{"formula": "tetragonal Ta5Mo4Fe", "sg": "P4/mmm", "case": "neutral Ta antisite on the Fe site (Ta_Fe), pure-element reservoirs, 40-atom supercell", "xc": "DFT-PBEsol", "defect formation enthalpy ΔHf [eV]": 0.48}
{"formula": "Sn2S3", "case": "neutral Sn-on-S antisite (3-fold site) in a sheet, 30-atom cell, S-rich", "xc": "DFT-PBEsol", "defect formation enthalpy ΔHf [eV]": 2.87}
{"formula": "Ca4Sn3GeN8", "sg": "R-3m", "case": "neutral Ca interstitial, 32-atom cell, from the pure elements", "xc": "DFT-HSE06", "remark": "doubtful: it includes the strain energy of another functional's geometry", "defect formation enthalpy ΔHf [eV]": 5.77}
{"formula": "rhombohedral InGa2P3", "sg": "R3", "case": "neutral P antisite on the Ga site (P_Ga) (site 1 of 2), pure-element reservoirs, 24-atom supercell", "xc": "DFT-HSE06", "defect formation enthalpy ΔHf [eV]": 2.71}
{"formula": "Ga3Al2N2As3", "sg": "Cm", "case": "neutral Ga vacancy (site 3 of 3), 40-atom cell, from the pure elements", "xc": "DFT-r2SCAN", "defect formation enthalpy ΔHf [eV]": 2.16}
{"formula": "NaSr2InBr6", "sg": "R3", "case": "neutral Br vacancy (site 2 of 2), 30-atom cell, from the pure elements", "xc": "rev-vdW-DF2", "remark": "doubtful: it includes the strain energy of another functional's geometry", "defect formation enthalpy ΔHf [eV]": 3.98}
{"formula": "tetragonal Y3Pd12Ag", "sg": "P4/mmm", "case": "neutral Y monovacancy (V_Y) (site 1 of 2), pure-element reservoirs, 32-atom supercell", "xc": "DFT-r2SCAN", "defect formation enthalpy ΔHf [eV]": 5.25}
{"formula": "Sc4Cu2ZnAl", "sg": "R-3m", "case": "neutral Zn-on-Cu antisite, 32-atom cell, from the pure elements", "xc": "DFT-HSE06", "remark": "doubtful: it includes the strain energy of another functional's geometry", "defect formation enthalpy ΔHf [eV]": -0.29}
{"formula": "trigonal Zr6IrSb2", "sg": "P31m", "case": "neutral Zr antisite on the Sb site (Zr_Sb), pure-element reservoirs, 27-atom supercell", "xc": "PET-OMat-S (machine-learned potential)", "defect formation enthalpy ΔHf [eV]": 2.59}
{"formula": "orthorhombic Nb14RuPt", "sg": "Cmmm", "case": "neutral Nb monovacancy (V_Nb) (site 6 of 6), pure-element reservoirs, 32-atom supercell", "xc": "DFT-r2SCAN", "defect formation enthalpy ΔHf [eV]": 3.18}
{"formula": "tetragonal Ta2MoZn", "sg": "P4/mmm", "case": "neutral Zn antisite on the Ta site (Zn_Ta), pure-element reservoirs, 32-atom supercell", "xc": "r²SCAN+SOC", "defect formation enthalpy ΔHf [eV]": 1.14}
{"formula": "HfPt6Ag", "sg": "P4/mmm", "case": "neutral Ag-on-Pt antisite (next to 2 Ag, 2 Hf and 8 Pt), 32-atom cell, from the pure elements", "xc": "AM05", "remark": "doubtful: it includes the strain energy of another functional's geometry", "defect formation enthalpy ΔHf [eV]": 0.50}
{"formula": "triclinic ordered Hf0.5Zr0.25Ti0.25Se2", "sg": "P1", "case": "neutral Se monovacancy (V_Se) (site 8 of 8), pure-element reservoirs, 24-atom supercell", "xc": "vdW-DF-cx", "remark": "doubtful: it includes the strain energy of another functional's geometry", "defect formation enthalpy ΔHf [eV]": 3.76}
{"formula": "HfFe6Ga6", "sg": "Immm", "case": "neutral Ga vacancy (site 2 of 3), 26-atom cell, from the pure elements", "xc": "DFT-r2SCAN", "defect formation enthalpy ΔHf [eV]": 2.53}
{"formula": "tetragonal Mg5CuZn4", "sg": "P4/mmm", "case": "neutral O in an interstitial position (O_i), pure-element reservoirs, 40-atom supercell", "xc": "DFT-r2SCAN", "defect formation enthalpy ΔHf [eV]": -3.32}
{"formula": "tetragonal Ca2IrAgC", "sg": "P4/mmm", "case": "neutral Xe in an interstitial position (Xe_i), pure-element reservoirs, 30-atom supercell", "xc": "OFR2", "remark": "doubtful: it includes the strain energy of another functional's geometry", "defect formation enthalpy ΔHf [eV]": 4.13}